Relaxed structures from a DFT study of the aqueous equilibrium [Zr(OH)4(H2O)2] + C3H7NO2 ⇌ [Zr(C3H7NO2)(OH)4(H2O)] + H2O; ligand, in any protonation state: β-alaninate

They can include metastable forms and fragments. Learned potentials proposed many of the starting structures.

A dissolved species (3 C, 13 H, 1 N, 7 O and 1 Zr atoms, singlet), relaxed in B3LYP-D4 in a continuum of water:
25
pbc="F F F"
Zr 0.676 0.977 -1.643
N -0.702 -1.969 0.998
C -1.022 -0.925 2.015
C 0.228 -0.251 2.555
C 1.016 0.569 1.54
O 0.354 1.02 0.533
O 2.229 0.778 1.719
H -0.273 -1.58 0.085
H -1.552 -2.478 0.727
H -1.694 -0.203 1.534
H -1.567 -1.416 2.832
H -0.081 0.444 3.355
H 0.904 -0.983 3.023
O 0.966 0.602 -3.618
O -1.694 0.824 -1.691
O 2.639 1.163 -1.171
O 0.338 -1.078 -1.3
O 0.164 2.928 -1.903
H -0.051 -2.668 1.378
H 1.207 -0.249 -4.009
H -2.081 0.067 -1.224
H -2.225 1.597 -1.44
H 2.817 1.146 -0.212
H 0.099 -1.66 -2.034
H -0.695 3.345 -2.05

A dissolved species (3 C, 11 H, 1 N, 6 O and 1 Zr atoms, singlet), relaxed in B3LYP-D4 in a continuum of water:
22
pbc="F F F"
Zr -0.543 0.976 0.972
N 0.853 0.522 -0.924
C 0.962 -0.858 -1.444
C -0.393 -1.436 -1.837
C -1.343 -1.709 -0.683
O -1.26 -0.935 0.353
O -2.171 -2.626 -0.754
H 0.533 1.14 -1.677
H 1.789 0.859 -0.681
H 1.431 -1.478 -0.665
H 1.625 -0.88 -2.324
H -0.25 -2.372 -2.394
H -0.911 -0.739 -2.521
O -1.946 1.935 -0.084
O 0.755 2.478 1.243
O 1.173 -0.391 1.873
O -1.386 0.899 2.8
H -1.916 2.841 -0.423
H 1.591 2.747 0.843
H 0.928 -1.306 2.085
H 1.626 -0.049 2.661
H -1.147 0.384 3.582

A dissolved species (3 C, 11 H, 1 N, 6 O and 1 Zr atoms, singlet), relaxed in B3LYP-D4 in a continuum of water:
22
pbc="F F F"
Zr 1.542 -0.636 1.36
N -1.376 1.648 -0.803
C -1.612 0.572 -1.812
C -1.806 -0.796 -1.151
C -0.623 -1.097 -0.262
O -0.73 -0.931 0.999
O 0.508 -1.356 -0.76
H -2.142 1.697 -0.119
H -0.452 1.515 -0.262
H -2.502 0.841 -2.394
H -0.741 0.567 -2.48
H -2.731 -0.811 -0.559
H -1.876 -1.547 -1.951
O 0.927 1.221 0.539
O 1.723 -2.62 1.665
O 1.502 -0.108 3.295
O 3.418 -0.348 0.678
H 1.427 0.796 3.632
H 3.741 0.453 0.242
H 1.512 -3.437 1.197
H 1.62 1.81 0.209
H -1.33 2.566 -1.263

A dissolved species (3 C, 13 H, 1 N, 7 O and 1 Zr atoms, singlet), relaxed in B3LYP-D4 in a continuum of water:
25
pbc="F F F"
Zr 0.861 -0.48 -0.497
N -0.03 1.452 0.627
C -1.375 1.955 0.276
C -2.46 0.92 0.55
C -2.425 -0.307 -0.346
O -1.271 -0.708 -0.769
O -3.476 -0.897 -0.639
H 0.009 1.274 1.635
H 0.657 2.192 0.456
H -1.368 2.228 -0.789
H -1.602 2.867 0.85
H -2.379 0.561 1.593
H -3.451 1.386 0.457
O 2.417 -0.033 0.723
O 0.026 -1.299 1.68
O 3.08 -0.971 -1.761
O 0.829 0.699 -2.141
O 0.951 -2.479 -0.915
H 0.218 -3.081 -0.723
H 3.066 -1.931 -1.909
H 1.621 0.883 -2.666
H 2.352 0.3 1.63
H -0.728 -1.905 1.603
H 0.701 -1.792 2.172
H 3.777 -0.834 -1.099

A dissolved species with 12 outer waters (3 C, 35 H, 1 N, 18 O and 1 Zr atoms, singlet), relaxed in B3LYP-D4 in a continuum of water:
58
pbc="F F F"
Zr -0.333 1.125 -0.299
N 0.887 0.6 -2.305
C 0.815 -0.776 -2.844
C -0.609 -1.166 -3.217
C -1.588 -1.243 -2.063
O -1.248 -0.737 -0.935
O -2.709 -1.769 -2.241
H 0.599 1.265 -3.03
H 1.864 0.828 -2.105
H 1.208 -1.46 -2.078
H 1.455 -0.873 -3.735
H -0.611 -2.14 -3.729
H -1.028 -0.442 -3.94
O -1.8 2.063 -1.328
O 0.937 2.679 -0.231
O 1.244 -0.336 0.456
O -1.082 1.126 1.579
H -2.65 1.621 -1.548
H 1.306 3.155 -1.01
H 0.885 -1.216 0.76
H 1.709 0.02 1.259
H -0.835 0.49 2.284
O -4.2 0.692 -1.926
H -4.776 0.691 -1.146
H -3.869 -0.226 -1.991
O 0.369 -2.571 1.603
H 1.169 -3.103 1.836
H -0.323 -3.188 1.255
O 2.252 0.556 2.811
H 1.441 0.217 3.25
H 2.129 1.537 2.701
O -1.627 -4.193 0.701
H -2.421 -3.632 0.513
H -1.417 -4.617 -0.146
O -3.796 -2.593 0.135
H -3.458 -2.217 -0.716
H -3.802 -1.844 0.75
O 1.821 3.191 2.292
H 0.945 3.363 2.707
H 1.584 3.062 1.338
O 2.734 -3.715 2.344
H 3.154 -4.269 1.669
H 3.289 -2.895 2.387
O -0.863 3.393 -3.479
H -1.244 2.886 -2.71
H -0.903 2.782 -4.23
O 1.672 3.949 -2.598
H 0.791 3.741 -3
H 2.307 3.407 -3.09
O -0.138 -0.687 3.482
H -0.574 -1 4.288
H -0.026 -1.478 2.894
O -0.873 3.406 3.04
H -1.137 3.176 3.943
H -1.021 2.577 2.509
O 4.18 -1.381 2.537
H 3.544 -0.633 2.629
H 4.667 -1.196 1.72

A dissolved species with 12 outer waters (3 C, 35 H, 1 N, 18 O and 1 Zr atoms, singlet), relaxed in B3LYP-D4 in a continuum of water:
58
pbc="F F F"
Zr -0.643 -0.119 -0.531
N -0.342 -0.352 -2.91
C -0.397 -1.678 -3.559
C -1.658 -2.461 -3.187
C -1.672 -2.944 -1.751
O -1.394 -2.083 -0.831
O -1.946 -4.126 -1.476
H -1.042 0.267 -3.334
H 0.559 0.084 -3.123
H 0.499 -2.241 -3.258
H -0.364 -1.568 -4.655
H -1.76 -3.329 -3.852
H -2.547 -1.823 -3.336
O -2.402 0.801 -0.8
O 0.566 1.525 -0.83
O 1.327 -1.277 -0.617
O -0.608 -0.199 1.483
H -2.634 1.627 -0.313
H 1.478 1.419 -1.145
H 1.426 -2.092 -0.063
H 2.165 -0.743 -0.556
H 0.015 -0.684 2.067
O 1.119 2.98 1.415
H 0.343 2.813 1.997
H 0.901 2.46 0.597
O 1.095 -1.726 3.06
H 1.345 -2.385 2.365
H 1.928 -1.369 3.402
O -1.234 2.157 2.591
H -1.513 2.072 3.515
H -1.057 1.231 2.26
O -0.71 3.867 -1.449
H -0.212 3.027 -1.289
H -0.177 4.552 -0.987
O -2.68 3.259 0.461
H -2.189 2.973 1.263
H -1.99 3.567 -0.171
O -0.71 -2.783 4.879
H -0.031 -2.437 4.255
H -0.363 -3.641 5.167
O -0.89 -4.776 0.963
H -0.821 -5.742 0.994
H -1.334 -4.574 0.1
O -2.439 2.262 -3.183
H -2.505 1.672 -2.397
H -1.883 2.99 -2.851
O 3.389 0.408 -0.516
H 3.411 0.736 0.421
H 4.288 0.103 -0.71
O 0.809 5.47 0.28
H 1.673 5.783 -0.027
H 0.997 4.625 0.76
O 3.221 1.347 2.037
H 2.889 0.631 2.6
H 2.449 1.957 1.915
O 1.451 -3.448 0.987
H 2.19 -4.07 0.914
H 0.618 -3.997 0.962

A dissolved species with 12 outer waters (3 C, 37 H, 1 N, 19 O and 1 Zr atoms, singlet), relaxed in B3LYP-D4 in a continuum of water:
61
pbc="F F F"
Zr 0.584 1.641 -0.633
N -1.028 -1.338 1.769
C -1.537 -0.365 2.778
C -0.404 0.361 3.487
C 0.495 1.175 2.57
O -0.041 1.652 1.511
O 1.698 1.34 2.872
H -0.585 -0.881 0.926
H -1.799 -1.907 1.405
H -2.199 0.335 2.255
H -2.133 -0.929 3.507
H -0.851 1.065 4.21
H 0.217 -0.336 4.068
O 1.142 1.657 -2.538
O -1.724 1.756 -0.985
O 2.459 1.475 0.143
O 0.061 -0.385 -0.614
O 0.329 3.738 -0.523
H -0.322 -1.983 2.189
H 0.969 1.054 -3.294
H -2.291 1.016 -0.638
H -2.125 2.61 -0.679
H 2.472 1.562 1.118
H -0.652 -0.705 -1.195
H 0.621 4.253 -1.289
O 3.793 -0.903 0.104
H 3.177 -1.503 -0.375
H 3.352 -0.017 0.034
O 1.078 -2.947 2.803
H 1.839 -2.299 2.83
H 1.036 -3.351 3.683
O -2.042 -1.57 -2.452
H -2.118 -0.755 -2.995
H -1.259 -2.046 -2.813
O -3.205 -0.392 -0.241
H -2.855 -0.966 -0.959
H -4.145 -0.275 -0.448
O -2.255 4.274 -0.155
H -2.45 4.331 0.793
H -1.26 4.222 -0.216
O 0.344 -2.579 -3.454
H 0.945 -2.607 -2.662
H 0.487 -3.405 -3.938
O 3.067 -1.147 2.758
H 2.634 -0.28 2.906
H 3.372 -1.107 1.816
O 1.774 -2.36 -1.165
H 1.155 -1.623 -0.896
H 1.549 -3.121 -0.577
O 1.297 4.937 1.716
H 0.938 4.498 0.902
H 0.554 5.453 2.062
O -2.111 0.95 -3.654
H -2.008 1.398 -2.785
H -2.915 1.313 -4.053
O 1.217 -4.463 0.532
H 0.339 -4.844 0.383
H 1.149 -3.988 1.397
O 0.35 -0.029 -4.615
H 0.379 -0.946 -4.261
H -0.559 0.283 -4.422

A dissolved species with 12 outer waters (3 C, 37 H, 1 N, 19 O and 1 Zr atoms, singlet), relaxed in B3LYP-D4 in a continuum of water:
61
pbc="F F F"
Zr 0.676 1.061 -0.672
N -1.106 -1.858 1.475
C -1.878 -0.851 2.256
C -0.985 -0.046 3.188
C 0.071 0.779 2.47
O -0.244 1.196 1.298
O 1.169 1.015 3.012
H -0.386 -1.433 0.838
H -1.733 -2.374 0.844
H -2.394 -0.201 1.54
H -2.634 -1.397 2.836
H -1.623 0.665 3.741
H -0.498 -0.686 3.938
O 1.631 0.88 -2.516
O -1.502 0.56 -1.282
O 2.376 1.539 0.35
O 0.759 -0.993 -0.47
O -0.014 2.941 -1.16
H -0.619 -2.528 2.111
H 1.795 1.693 -3.016
H -1.822 -0.376 -1.186
H -2.208 1.133 -0.861
H 2.269 1.536 1.319
H 0.482 -1.643 -1.147
H -0.736 3.138 -1.772
O -2.559 3.388 2.017
H -3.165 4.106 2.253
H -1.733 3.839 1.7
O -1.937 0.866 -4.031
H -2.823 0.515 -4.21
H -1.834 0.808 -3.053
O -0.161 -2.708 -2.522
H 0.024 -2.061 -3.259
H 0.181 -3.567 -2.809
O 0.338 -3.36 3.403
H 0.721 -4.209 3.137
H 1.106 -2.731 3.442
O -3.413 2.048 -0.193
H -4.15 1.481 0.08
H -3.129 2.521 0.633
O -2.382 -2.013 -1.145
H -3.206 -2.15 -1.635
H -1.667 -2.403 -1.706
O 3.807 -0.69 -2.789
H 2.984 -0.136 -2.71
H 3.499 -1.605 -2.714
O 4.617 0.083 -0.215
H 3.848 0.674 -0.008
H 4.452 -0.191 -1.146
O 2.972 -1.985 0.746
H 3.662 -1.341 0.468
H 2.152 -1.651 0.295
O 2.389 -1.557 3.366
H 1.996 -0.661 3.381
H 2.655 -1.69 2.418
O 0.334 -0.751 -4.285
H -0.519 -0.268 -4.356
H 0.857 -0.177 -3.669
O -0.263 4.473 1.034
H -0.155 3.951 0.19
H -0.344 5.397 0.755
